Calculated properties

Within r2SCAN, LiSrAs (P4/nmm) is found to have a calculated E_g of 1.23 eV. Within r2SCAN+rVV10, Ba2ScAlTe3Se2 (Cmc21) is found to have a calculated E_g of 1.16 eV. orthorhombic NaMoO6I (P2_12_12) was studied in HSE06, where its calculated E_g equals 4.49 eV. Within PBE, CaYON (P21/c) is found to have a calculated E_g of 1.60 eV. Within r2SCANh, monoclinic rubidium radium tin arsenide Rb4Ra2SnAs4 (Cc) is found to have a calculated E_g of 1.09 eV. ZnNiMn3O8 (P1) was studied in PBE, where its calculated E_g equals 0.60 eV. Within HSE06, NaLaBe4N4 (I4/mcm) is found to have a calculated E_g of 2.94 eV. InGaI2 (Pmma) was studied in r2SCAN, where its calculated E_g equals 1.54 eV. tetragonal Ti-Al compound Ti3Al (I4/mmm) was studied in PBE, where its calculated E_g equals 0.00 eV. In experiments on Ti3Al (P63/mmc), the band gap is 0 eV (metallic, no gap). monoclinic sodium tantalum chloride Na2Ta3Cl9 (C2/m) was studied in DD-r2SCANH with spin-orbit coupling, where its calculated E_g equals 2.38 eV. Within HSE06, cubic magnesium tin phosphide Mg4SnP4 (P-43m) is found to have a calculated E_g of 0.00 eV. monoclinic calcium magnesium zinc arsenide CaMgZnAs2 (P2/m) was studied in an optimally tuned hybrid with spin-orbit coupling, where its calculated E_g equals 1.48 eV. Ba3SrO4 (Pm-3m) was studied in r2SCAN, where its calculated E_g equals 2.51 eV. Pb2CdF6 (P-62m) was studied in HSE06, where its calculated E_g equals 4.08 eV. Within r2SCAN, LiSc2CoSi2 (P-62m) (no spin) is found to have a calculated E_g of 0.00 eV. Within HSE06, Y7ScO12 (R-3) is found to have a calculated E_g of 5.92 eV.